Zr3GaN in Cmcm, (010) surface | r2SCAN | γ_surf 2.18 J/m2
AuY₄Te₃(100) slab in Pm3̄m | r²SCAN+rVV10 | γ_surf 0.65 J/m2
Fe₂BeO₄(211) slab in Pnma | r²SCAN+U | γ_surf 1.52 J/m2
Rb3TeSe2 in P-62m, (11-22) surface | r²SCAN+rVV10 | γ_surf 0.30 J/m2
MgK₂GeTe₄(110) slab in I4̄2m | r²SCAN+rVV10 | γ_surf 0.31 J/m2
PbCu2CdTe3S in Cm, (110) surface | r²SCAN+rVV10 | γ_surf 0.41 J/m2
GaTi₄N₂(130) slab in Cmcm | r2SCAN | γ_surf 1.82 J/m2
RuY₆Se₅(010) slab in C2/m | r2SCAN | γ_surf 0.75 J/m2